DFT results

Compound	Symmetry	System	Theory	Result
Zr4CuAl	I422	(211) surface	r2SCAN	surface energy γ 1.8 J/m2
YTh3	C2/m	-	r2SCAN+rVV10	middle principal plasma frequency normalised by the highest 0.91; solar absorptance of a flat surface 25 %; luminous transmittance in daylight (10 nm film) 11 %; negative of the ratio of the real to the imaginary part of the permittivity at 633 nm 0.50; spectral reflectance at 633 nm 72 %; difference in %R between polarizations (λ = 633 nm) 1 points
Cu3GaSe4	I-42m	-	r2SCAN	τ_Drude(300 K) 12.2 fs; electrical resistivity due to phonon scattering at 77 K in the Ziman approximation, using r2SCAN with any correction for spin-orbit interaction 5.42 micro-ohm cm; Drude plasma frequency calculated with r2SCAN 3.67 eV; d ln ρe-ph/dT at T = 300 K (r2SCAN, SOC-corrected where applicable) 0.355 % per K; maximum-to-minimum directional resistivity ratio from r2SCAN with any spin-orbit coupling correction 1.00; phonon-limited resistivity at 300 K along the most conductive direction (r2SCAN, with any spin-orbit correction) 29.78 micro-ohm cm
CaHgSi2P4	I-4	-	r2SCAN	computed E_gap 0.7 eV